DFT results

r2SCAN+rVV10 predicts that Cs2CeHgCl6 (space group #59) has a Bader volume averaged over Cs sites of 39.4 Å³, a Bader volume averaged over Ce sites of 17.4 Å³, a Bader volume averaged over Hg sites of 41.1 Å³ and a Bader volume averaged over Cl sites of 33.6 Å³.
r²SCAN gives Mg2CoIn (space group #63) a Bader volume averaged over Mg sites of 7.6 Å³, a Bader volume averaged over Co sites of 31.0 Å³ and a Bader volume averaged over In sites of 30.5 Å³.
r²SCAN gives GeNbS2 (space group #194) a Bader volume averaged over Ge sites of 23.7 Å³, a Bader volume averaged over Nb sites of 12.8 Å³ and a Bader volume averaged over S sites of 20.9 Å³.
r2SCAN+rVV10 predicts that K2PrNdSe4 (space group P2/m) has a Bader volume averaged over K sites of 21.5 Å³, a Bader volume averaged over Pr sites of 20.8 Å³, a Bader volume averaged over Nd sites of 20.2 Å³ and a Bader volume averaged over Se sites of 40.5 Å³.
r2SCAN+rVV10 predicts that ZrBi (space group P4/nmm) has a Bader volume averaged over Zr sites of 18.1 Å³ and a Bader volume averaged over Bi sites of 32.7 Å³.
r²SCAN gives Ce3ON2 (space group Immm) a Bader volume averaged over Ce sites of 18.6 Å³, a Bader volume averaged over O sites of 12.8 Å³ and a Bader volume averaged over N sites of 14.4 Å³.
r²SCAN gives Tm2Zn17 (space group #194) a Bader volume averaged over Tm sites of 16.6 Å³ and a Bader volume averaged over Zn sites of 15.1 Å³.
r²SCAN gives Ba2SrCaAu (space group #123) a Bader volume averaged over Ba sites of 41.6 Å³, a Bader volume averaged over Sr sites of 71.4 Å³, a Bader volume averaged over Ca sites of 38.7 Å³ and a Bader volume averaged over Au sites of 55.8 Å³.